formula	symmetry	case	method	remark	result
WRu3 intermetallic	I4/mmm, tetragonal	-	MACE-MPA-0 (machine-learned potential)	-	lowest optical phonon frequency at Γ (imaginary shown as negative) 103.4 1/cm
Rh3Ni3Cu2Al8 intermetallic	P4/mmm, tetragonal	neutral Rh_Al (14-fold site), 32-atom cell, μi = μi(pure element)	HSE	doubtful: it includes the strain energy of another functional's geometry	formation energy 1.39 eV
Au3In4Sn2	I-4m2	(100) surface, 9.3 Å film	r2SCAN+SOC	-	D(E) averaged from about 0.2 eV below to about 0.2 eV above EF 0.396 states/eV per atom
YNiZn3 intermetallic	P21/m, monoclinic	(010) slab, 4.0-Å-thick slab	GGA-PBEsol	-	electron work function 3.55 eV
Y2NiAs2	P63/mmc	(11-20) surface, 8.1 Å film	HSE03	doubtful: it includes the strain energy of another functional's geometry	surface energy γ 1.37 J/m2
ScCoAl5 intermetallic	P4/mmm, tetragonal	Mn_Co, site fraction 1/4	MACE-MPA-0 (machine-learned potential)	-	substitution energy 0.99 eV
WCoPt2 intermetallic	Cmcm, orthorhombic	-	optPBE-vdW	-	magnetic moment 0.11 μB per atom
SrBi2O6 (strontium bismuth oxide)	P-31m, trigonal	Co_Bi, site fraction 1/6	r²SCAN	-	substitution energy 0.98 eV